DFT results

| compound | symmetry | case | functional | remark | result |
|---|---|---|---|---|---|
| TiWO4 | Cmmm, no. 65 | (100) face, t_film = 6.7 Å | GGA-PBE | - | WF 4.64 eV |
| WMo3Te8 | Pm | Se substituting for Te (site 1 of 8), 1 in 16 | vdW-DF2 | - | density of electronic states g(E) within roughly 0.4 eV on either side of the Fermi level 0.337 states/eV per atom |
| ZrMgN2 | R-3m, no. 166 | Al_Mg, 1 in every 7 substituted | GGA-PBE | - | substitution energy E_sub 0.49 eV |
| VTiO4 | I-4m2, no. 119 | - | CHGNet 0.3.0 (machine-learned potential) | - | cell volume per atom 11.7 Å³ per atom |
| ordered Sn0.2Si0.8C | R3m, no. 160 | Sb_Si (site 2 of 4), 1 in every 12 substituted | GGA-PBEsol | doubtful | net μ_spin per cell 0.312 μ_B; largest local spin magnetic moment μ_spin 0.034 μ_B |
| CuCaF4 | I4/mcm, no. 140 | S_F, 1 in every 16 substituted | SevenNet-0 (machine-learned potential) | - | substitution energy E_sub 4.07 eV |
| Sn2Hf2Se3S5 | Cm, no. 8 | two-dimensional crystal, number of layers: 1 | PET-OMAD-S+D3(BJ) (machine-learned potential) | - | E_form -0.86 eV atom⁻¹ |
| GaAl3N3P | P3m1 | neutral N vacancy (next to 1 Al and 3 Ga), 32-atom cell | GGA-PBE | - | density of electronic states g(E) within roughly 0.4 eV on either side of the Fermi level 0.117 states/eV per atom |
| GeP | C2/m, no. 12 | two-dimensional crystal, 3 monolayers | DFT-LDA | - | CBM depth below vacuum 4.52 eV |
| alpha-Al2O3 | - | (0001) face, t_film = 10.8 Å | HSE06@PBE | - | VBM depth below vacuum 7.92 eV |
| ferroselite (FeSe2) | - | neutral Fe_Se, calculated in a cell of 24 atoms | GGA-PBE | doubtful | avg. 1NN radial relaxation around the defect (+ outward, − inward) -0.055 Å; maximum change in position of a host atom 0.101 Å |
| Ga2Te5 | I4/m, no. 87 | - | r2SCAN meta-GGA | doubtful: it includes the strain energy of another functional's geometry | E_form -0.28 eV atom⁻¹ |